DFT results

At the HSE level, GeV2O6 in P-1 (temperature: 300) shows a four-phonon scattering rate normalized to the total rate for heat-carrying phonons at 300 K (BTE at the HSE06 level) of 5.0 % and a κ-weighted median phonon MFP (HSE06, BTE, 300 K) of 33.2 nm.
According to HSE, SnY2Se in R-3m (temperature: 300) has a four-phonon scattering rate normalized to the total rate for heat-carrying phonons at 300 K (BTE at the HSE06 level) of 11.6 %, a κ-weighted median phonon MFP (HSE06, BTE, 300 K) of 17.3 nm and an increase in lattice thermal conductivity on isotopic purification at 300 K (HSE06) of 4.5 %.
According to HSE, CrHgTeO6 in P312 (temperature: 300) has a four-phonon scattering rate normalized to the total rate for heat-carrying phonons at 300 K (BTE at the HSE06 level) of 13.7 % and a κ-weighted median phonon MFP (HSE06, BTE, 300 K) of 12.1 nm.
According to HSE, V2MnO5 in Cmcm (temperature: 300) has a four-phonon scattering rate normalized to the total rate for heat-carrying phonons at 300 K (BTE at the HSE06 level) of 21.5 % and a κ-weighted median phonon MFP (HSE06, BTE, 300 K) of 17.5 nm.
According to HSE, Y6Pt2C in C2/m (temperature: 300) has a four-phonon scattering rate normalized to the total rate for heat-carrying phonons at 300 K (BTE at the HSE06 level) of 3.6 % and a κ-weighted median phonon MFP (HSE06, BTE, 300 K) of 21.2 nm.
At the HSE level, BiZrRuO6 in P312 (temperature: 300) shows a four-phonon scattering rate normalized to the total rate for heat-carrying phonons at 300 K (BTE at the HSE06 level) of 19.0 % and a κ-weighted median phonon MFP (HSE06, BTE, 300 K) of 1.5 nm.
At the HSE level, AlFeSr2O6 in Fm-3m (temperature: 300) shows a four-phonon scattering rate normalized to the total rate for heat-carrying phonons at 300 K (BTE at the HSE06 level) of 8.8 % and a κ-weighted median phonon MFP (HSE06, BTE, 300 K) of 10.9 nm.
At the HSE level, V2ScO6 in P21 (temperature: 300) shows a four-phonon scattering rate normalized to the total rate for heat-carrying phonons at 300 K (BTE at the HSE06 level) of 9.6 % and a κ-weighted median phonon MFP (HSE06, BTE, 300 K) of 10.2 nm.
At the HSE level, V3Ca2O8 in C2/m (temperature: 300) shows a four-phonon scattering rate normalized to the total rate for heat-carrying phonons at 300 K (BTE at the HSE06 level) of 5.5 % and a κ-weighted median phonon MFP (HSE06, BTE, 300 K) of 26.8 nm.
According to HSE06+D3, Ge2Se3 in R-3m has a four-phonon scattering rate normalized to the total rate for heat-carrying phonons at 300 K (BTE at the HSE06 level) of 5.8 % and a κ-weighted median phonon MFP (HSE06, BTE, 300 K) of 10.2 nm.
At the HSE level, VNbO4 in C2/m (temperature: 300) shows a four-phonon scattering rate normalized to the total rate for heat-carrying phonons at 300 K (BTE at the HSE06 level) of 7.1 % and a κ-weighted median phonon MFP (HSE06, BTE, 300 K) of 39.9 nm.
According to HSE, Sn2Ba3 in P4/mbm (temperature: 300) has a four-phonon scattering rate normalized to the total rate for heat-carrying phonons at 300 K (BTE at the HSE06 level) of 11.7 % and a κ-weighted median phonon MFP (HSE06, BTE, 300 K) of 11.3 nm.